Y4SiBr6 in Pbam | hybrid DFT (HSE06) | calculated band gap E_g: 0.00 eV
AlAuMnPd in F-43m, no. 216 | DFT (r2SCAN) | spectral reflectance R(λ) at 450 nm: 32 % | spectral reflectance R(λ) at 550 nm: 50 % | spectral reflectance R(λ) at 633 nm: 78 % | spectral reflectance R(λ) at 650 nm: 80 %
Ca3Ge2Zn4 in C2/m, no. 12 | DFT (r2SCAN) | ρ × λ (worst axis): 42.6 ×10⁻¹⁶ Ω m²
CFe2MgNi in P4/mmm, no. 123 | DFT (r2SCAN) | spectral reflectance R(λ) at 450 nm: 40 % | spectral reflectance R(λ) at 550 nm: 41 % | spectral reflectance R(λ) at 633 nm: 50 % | spectral reflectance R(λ) at 650 nm: 50 %
Cs3La2NpTe6 in C2/m, no. 12 | r²SCAN+rVV10 | average partial charge on cesium by Bader partitioning: 0.76 e | average partial charge on lanthanum by Bader partitioning: 1.76 e | average partial charge on neptunium by Bader partitioning: 1.70 e | average partial charge on tellurium by Bader partitioning: -1.25 e
Mg2Pt5Ge in Pbam | DFT (r2SCAN) | plasma frequency: 2.66 eV | Fermi velocity v_F (rms): 5.98 ×10⁵ m/s | ρ·λ: 43.5 ×10⁻¹⁶ Ω m² | minimum unscreened plasma frequency: 2.55 eV | maximum Drude plasma frequency: 2.86 eV | ρ_0λ along the best axis: 38.0 ×10⁻¹⁶ Ω m²
MnPdCl6 in P-31m | r²SCAN+U+rVV10 shifted to the HSE06 gap | calculated absorption onset energy minus bandgap: 0.01 eV | direct absorption onset at α = 10 μm⁻¹: 2.76 eV | optical absorption coefficient for vertical transitions at a wavelength of 589 nm: 6.6 per μm | photovoltaic efficiency limit of a 0.5 μm film from direct optical transitions: 18.3 %
In5Mg6Sn in Immm, no. 71 | DFT (r2SCAN) | imaginary part of the interband dielectric function at 3 eV: 9.1 | imaginary part of the interband dielectric function at 5 eV: 1.4
BiNb6Ta in Pm-3, no. 200 | DFT (r2SCAN) | modulus of rigidity (G): 81.8 GPa | Young's modulus of elasticity: 212 GPa | Poisson's coefficient ν: 0.30 | theoretical density: 10.4 g/cm^3 | inverse volume compressibility: 173 GPa | universal anisotropy: 0.04
TaV2O6 in P1 | r²SCAN+U | band gap pressure coefficient: -21.8 meV/GPa | calculated volumetric deformation potential of the energy gap: 3.35 eV | calculated slope of the minimum direct gap vs. ln(V/V_0): 3.40 eV | logarithmic volume derivative of the magnetic moment: 0.28 | inverse volume compressibility: 153 GPa
BaSrZn5 in Pnma, no. 62 | DFT (r2SCAN) | zz component of the Ba electric-field-gradient tensor in its principal axis system: 6.74 ×10²¹ V/m² | η of the EFG at Ba: 0.85 | abs(C_Q) for Ba: 38.4 MHz | highest-frequency Ba NQR line: 21.4 MHz | zz component of the Sr electric-field-gradient tensor in its principal axis system: -2.15 ×10²¹ V/m² | η of the EFG at Sr: 0.60
Au2GdGe2La in P3m1, no. 156 | DFT (r2SCAN) | total magnetic moment per atom: 0.00 μB/atom
CsTlSeO4 in I-4 | r²SCAN+rVV10 | calculated E_g^dir (with SOC): 4.18 eV
CoFe14Ni in Cmmm, no. 65 | DFT (r2SCAN) | magnetic moment on the cobalt atom: 1.92 μ_B | magnetic moment on the nickel atom: 1.06 μ_B
HfZr4Rh in C2/m | DFT (r2SCAN) | average partial charge on hafnium by Bader partitioning: 0.54 e | average partial charge on zirconium by Bader partitioning: 0.45 e | average partial charge on rhodium by Bader partitioning: -2.36 e
Co3Ir in Pmm2, no. 25 | DFT (r2SCAN) | modulus of rigidity (G): 93.9 GPa | Young's modulus of elasticity: 248 GPa | Poisson's coefficient ν: 0.32 | theoretical density: 13 g/cm^3 | inverse volume compressibility: 222 GPa | universal anisotropy: 0.87
Sc5Mg2Ir2Au in P4/mbm | DFT (r2SCAN) | spectral width of the hyperbolic regime: 0.00 eV | mean imaginary part of the interband dielectric function from 800 to 2500 nm: 39
Tl2NbI4Br2 in C2/m | r²SCAN+rVV10 | ΔE_f: -0.78 eV per atom
CrNa2Pa2Se6 in P-1, no. 2 | r²SCAN+rVV10 | total magnetic moment per atom: 0.00 μB/atom
IrPdZnZr in F-43m, no. 216 | DFT (r2SCAN) | ΔE_f: -0.70 eV per atom
Cl4CsKZn in P2_1/m, no. 11 | r²SCAN+rVV10 | hull distance: 0.0 meV atom⁻¹ | cohesive energy (E_coh): 3.24 eV per atom | theoretical density: 3.07 g/cm^3
Al3Ga8Sr3 in Immm, no. 71 | DFT (r2SCAN) | spectral reflectance R(λ) at 450 nm: 66 % | spectral reflectance R(λ) at 550 nm: 65 % | spectral reflectance R(λ) at 633 nm: 64 % | spectral reflectance R(λ) at 650 nm: 63 %
Cs2O12Re3U in R-3m, no. 166 | r²SCAN+U | total magnetic moment per atom: 0.15 μB/atom
AsBr3Tl in C2/m, no. 12 | r²SCAN+rVV10 shifted to the HSE06 gap | direct absorption onset at α = 1 μm⁻¹: 2.80 eV | calculated absorption onset energy minus bandgap: 0.13 eV | direct absorption onset at α = 10 μm⁻¹: 3.34 eV | optical absorption coefficient for vertical transitions at a wavelength of 589 nm: 0.00 per μm | photovoltaic efficiency limit of a 0.5 μm film from direct optical transitions: 6.6 %
CaInIrO6 in P-31c | DFT (r2SCAN) | density of states at the Fermi energy: 0.37 per eV per atom
CuO12Pu3Rb2 in P-1, no. 2 | r²SCAN+U | abs(C_Q) for Cu: 71.4 MHz | highest-frequency Cu NQR line: 35.7 MHz
Ag2Bi5Ca5 in C2/m, no. 12 | r²SCAN+rVV10 | imaginary part of the interband dielectric function at 3 eV: 14 | imaginary part of the interband dielectric function at 5 eV: 6.2
Ca2Pt5InAl2 in P4/mbm | DFT (r2SCAN) | atomic volume: 17.9 Å3/atom
IrLa4Pt2 in C2/m, no. 12 | DFT (r2SCAN) | perceptual lightness L*: 72 | a*: 7 | b* coordinate in CIELAB colour space: 3 | chroma C*: 8
In3Te4 in C2/m, no. 12 | r²SCAN+rVV10 | spectral reflectance R(λ) at 450 nm: 41 % | spectral reflectance R(λ) at 550 nm: 39 % | spectral reflectance R(λ) at 633 nm: 41 % | spectral reflectance R(λ) at 650 nm: 41 %
Tutton salt Cs2Mn(SeO4)2·6H2O | hybrid DFT (HSE06) | calculated E_g^dir: 4.37 eV
In2S2SeSi in P-1, no. 2 | r²SCAN+rVV10 | stiffness coefficient c44: 9.7 GPa | stiffness coefficient c55: 12.0 GPa | stiffness coefficient c66: 5.4 GPa | stiffness coefficient c14: -0.8 GPa | stiffness coefficient c15: -8.5 GPa | stiffness coefficient c16: 2.3 GPa